BaNi2Ge2 (I4/mmm, No. 139) by r2SCAN → Ba-site Vzz -9.41 ×10²¹ V/m², asymmetry parameter η of the Ba EFG tensor 0.00, magnitude of the Ba quadrupole coupling constant 53.7 MHz, maximum barium nuclear quadrupole resonance (NQR) frequency 26.8 MHz, Ni-site Vzz 0.83 ×10²¹ V/m², asymmetry parameter η of the Ni EFG tensor 0.00
Ba2AgIn3Sn4 (P-4m2, No. 115) by r2SCAN → Ba-site Vzz -1.84 ×10²¹ V/m², asymmetry parameter η of the Ba EFG tensor 0.51, magnitude of the Ba quadrupole coupling constant 10.5 MHz, maximum barium nuclear quadrupole resonance (NQR) frequency 5.47 MHz, Ag-site Vzz -2.00 ×10²¹ V/m², asymmetry parameter η of the Ag EFG tensor 0.00
Pd8AuZn2 (C2/m, No. 12) by r2SCAN → Zn-site Vzz -1.31 ×10²¹ V/m², asymmetry parameter η of the Zn EFG tensor 0.78, magnitude of the Zn quadrupole coupling constant 3.86 MHz, maximum zinc nuclear quadrupole resonance (NQR) frequency 1.06 MHz
CeCo2Si2 (I4/mmm) by r2SCAN → Co-site Vzz -2.23 ×10²¹ V/m², asymmetry parameter η of the Co EFG tensor 0.00, magnitude of the Co quadrupole coupling constant 22.6 MHz, maximum cobalt nuclear quadrupole resonance (NQR) frequency 4.85 MHz, Si-site Vzz 2.92 ×10²¹ V/m², asymmetry parameter η of the Si EFG tensor 0.00